ordered Sn₀.₅Ge₀.₅ (P6₃mc, hexagonal) | PBEsol (remark: doubtful) | density of states within about 0.2 eV of the Fermi level: 0.044 states/eV per atom
NbS₃Se₃W₂ (Cm, monoclinic) | r2SCAN+D3(BJ)-ATM | density of states within about 0.2 eV of the Fermi level: 0.333 states/eV per atom
AuPd (P6̄m2, hexagonal), (112̄0) surface plane, 7.0 Å thick film | PBEsol | density of states within about 0.2 eV of the Fermi level: 0.917 states/eV per atom
N₃NbTa₂ (P6̄2m, hexagonal), (101̄0) surface plane, 4.5 Å thick film | PBE | density of states within about 0.2 eV of the Fermi level: 0.970 states/eV per atom
PbSiGe2 (Pmn21), (100) surface, 6.3 Å film | LDA (remark: doubtful) | density of states within about 0.2 eV of the Fermi level: 0.254 states/eV per atom
orthorhombic GePt, (010) surface plane, 3.7 Å thick film | LDA | density of states within about 0.2 eV of the Fermi level: 0.332 states/eV per atom
ordered Zr₀.₅Ti₀.₅Se₂ (P2/m, monoclinic) | LDA (VWN) | density of states within about 0.2 eV of the Fermi level: 0.233 states/eV per atom
CaLa₅ (C2/m, monoclinic), (010) surface plane, 7.5 Å thick film | PBEsol | density of states within about 0.2 eV of the Fermi level: 1.738 states/eV per atom